First-principles data

With PBEsol, we obtain for neutral Mg on the Sc site in MgY<sub>2</sub>ScC (space group P4/mmm) (40-atom supercell, referenced to the pure elements) a formation energy of 0.8 eV.
Calculations on a neutral Ga vacancy (site 2 of 7) in Ga7AlAs7Sb (space group R3m) (48-atom cell, from the pure elements) with PBEsol yield a formation energy of 1.3 eV.
With LDA, we obtain for a neutral C interstitial defect in Mg<sub>3</sub>Ni<sub>2</sub>Ga (space group Fd-3m) (24-atom supercell, referenced to the pure elements) (remark: doubtful: it includes the strain energy of another functional's geometry) a formation energy of 3.2 eV.
With r2SCAN, we obtain for a neutral Li interstitial defect in SnGe<sub>3</sub>S<sub>2</sub>Se<sub>2</sub> (space group Cm) (32-atom supercell, referenced to the pure elements) (remark: doubtful: it includes the strain energy of another functional's geometry) a formation energy of -0.1 eV.
Calculations on neutral Mo on the Pd site (5-fold site) in MoPd<sub>2</sub>Ge<sub>3</sub> (space group Pmc2<sub>1</sub>) (24-atom supercell, referenced to the pure elements) with AM05 (remark: doubtful: it includes the strain energy of another functional's geometry) yield a formation energy of 2.1 eV.
With PBEsol, we obtain for neutral Ni on the Zn site in Ni<sub>2</sub>ZnAl<sub>2</sub> (space group P4/mbm) (30-atom supercell, referenced to the pure elements) a formation energy of 0.0 eV.
Calculations on a neutral La-site vacancy in LaPd<sub>4</sub>Ag<sub>2</sub> (space group I4/mmm) (28-atom supercell, referenced to the pure elements) with PET-OMat-S (machine-learned potential) yield a formation energy of 5.0 eV.
With r2SCAN+D3(BJ), we obtain for neutral Pt on the Ir site (4-fold site) in Sr<sub>2</sub>Ir<sub>3</sub>PtGa<sub>4</sub> (space group P-4m2) (30-atom supercell, referenced to the pure elements) a formation energy of -0.6 eV.
With r2SCAN, we obtain for a neutral Pt-on-Ga antisite in MnIrPtGa (space group I-4m2) (32-atom cell, from the pure elements) a formation energy of 1.1 eV.
With r2SCAN, we obtain for a neutral Ti vacancy (next to 6 N) in TiMoCN (space group P-3m1) (32-atom cell, from the pure elements) a formation energy of 2.6 eV.
With SCAN+rVV10, we obtain for a neutral Ti-site vacancy in TiMoN (space group P4/nmm) (24-atom supercell, referenced to the pure elements) (remark: doubtful: it includes the strain energy of another functional's geometry) a formation energy of 4.4 eV.
With N12, we obtain for a neutral Te-site vacancy (site 2 of 6) in Cd<sub>2</sub>HgZn<sub>3</sub>Te<sub>6</sub> (space group Pm) (24-atom supercell, referenced to the pure elements) (remark: doubtful: it includes the strain energy of another functional's geometry) a formation energy of 2.5 eV.